DFT results

crystal; symmetry; functional; remark; net magnetization [μB per atom]; experimental value
AlRhTh; P-62m; DFT (r2SCAN); -; 0.00; -
FeCo3Cs3O8; P2; r²SCAN+U; -; 0.00; -
Ta5Si2B; Ima2; DFT-PBE; -; 0.00; -
Be6Fe6Hf; C2/m; DFT (r2SCAN); -; 0.88; -
pyrochlore Mn2Tl2O7; -; r²SCAN+U; -; 0.55; saturation moment per atom = 0.498 μB (pyrochlore)
IrCa4O6; R-3c; DFT (r2SCAN); the magnetic order is undecided; 0.09; -
Ni2NbIn; Fm-3m; DFT (r2SCAN); -; 0.00; -
ReNiBi2AcO9; P2_1; r²SCAN+U; the magnetic order is undecided; 0.14; -
WI3; P63/mcm; r²SCAN+U; -; 0.00; -
Sn2Pt2MnTa; I-42d; DFT-PBE; -; 0.67; -
RaPtI6; P42/m; r²SCAN+rVV10; -; 0.00; -
Mn3Ge2Sb; P6_3/mmc; DFT (r2SCAN); -; 1.63; -
UYAs2; R-3m; DFT (r2SCAN); -; 0.00; -
YGdF6; P-3; DFT (r2SCAN); the magnetic order is undecided; 0.88; -
ReRbF5; P4/mmm; r²SCAN+rVV10; -; 0.00; -
BiTa; P-3m1; DFT-PBE; -; 0.00; -
half-Heusler SnAuHo; -; DFT (r2SCAN); 4f moments left out; 0.00; -
chalcopyrite magnesium silicon nitride; I-42d; hybrid DFT (HSE06); -; 0.00; -
Mn2LiGe2; I4/mmm; DFT (r2SCAN); -; 0.00; -
Sr7Mn2O11; I4/mmm; r²SCAN+U; -; 0.00; -
NbTi; P2_1/m; DFT (r2SCAN); -; 0.01; -
YLuF6; Fm-3m; DFT (r2SCAN); -; 0.00; -
TiNaF4; Pbcn; r²SCAN+U; -; 0.00; -
SnNiYb; Pnma; DFT (r2SCAN); -; 0.00; saturation moment per atom = 0.283 μB (TiNiSi type, ordered moment)
silver(I) tricyanomethanide; C2/c; r²SCAN+rVV10; -; 0.00; -
vanadium diarsenide; Immm; r²SCAN+rVV10; -; 0.00; -
AlCuMn2; P4/nmm; r²SCAN+rVV10; -; 0.17; -
CeScS2; P-3m1; DFT-PBE; -; 0.28; -
MgMnS2; Pnnm; DFT (r2SCAN); -; 0.00; -
Sc2MgAl2Si2; C2/m; DFT-PBE; -; 0.00; -
CoReW2; P4_2/mmc; DFT (r2SCAN); -; 0.43; -
La2SbI2; R-3m; r²SCAN+rVV10; -; 0.00; -